First-principles data

compound & symmetry & system & method & remark & substitution energy E$_{sub}$ [eV] \\
\hline
PbCaBa & Pnma, No. 62 & point defect $\mathrm{Sn_{Pb}}$, 1 out of 8 & GGA-PBEsol & - & -0.26 \\
Pb2CdS2Se & I4/mmm & Al substituting for Pb, 1 in 10 & BEEF-vdW & doubtful: it includes the strain energy of another functional's geometry & -0.07 \\
Hf3ZrS7Te & P3m1 & Ta substituting for Zr, 1 in 4 & PET-OMat-S (machine-learned potential) & doubtful: it includes the strain energy of another functional's geometry & 1.54 \\
Cl6 Cs1 In2 Y1 & R3 & $\mathrm{Tl_{In}}$ (site 2 of 2), 1 of 6 replaced & MACE-MPA-0 (machine-learned potential) & - & -0.44 \\
AgBSe$_2$ & - & point defect $\mathrm{Ge_{B}}$ in a sheet, 1 out of 8 & r²SCAN & - & 0.62 \\
rhombohedral TiBaO$_3$ & R3m, No. 160 & point defect $\mathrm{Ge_{O}}$, 1 out of 21 & GAM & doubtful: it includes the strain energy of another functional's geometry & 8.53 \\
BaHBr2 & P2/m & Sr substituting for Ba (10-fold site), 1 in 8 & vdW-DF3-opt1 & doubtful: the cell isn't fully relaxed & 0.32 \\
ordered Ge$_2$Sb$_2$S$_{2.5}$Te$_{2.5}$ & P1, No. 1 & point defect $\mathrm{Se_{S}}$ (site 4 of 5), 1 out of 10 & SOGGA & doubtful: it includes the strain energy of another functional's geometry & -0.04 \\
CsNaPH & P3m1 & Mg substituting for Na, 1 in 9 & PET-OMat-S (machine-learned potential) & - & 0.17 \\
InAgCs$_2$Cl$_6$ & I4/mmm, No. 139 & point defect $\mathrm{Te_{Cl}}$, 1 out of 18 & PBEsol+D3(BJ) & doubtful: it includes the strain energy of another functional's geometry & 3.41 \\
ZrSc$_2$Mg & P4/mmm, No. 123 & point defect $\mathrm{W_{Zr}}$, 1 out of 8 & r²SCAN & - & 1.12 \\
BiCuAu$_5$ & P4/mmm, No. 123 & point defect $\mathrm{Ag_{Bi}}$, 1 out of 4 & GGA-PBEsol & doubtful & 0.34 \\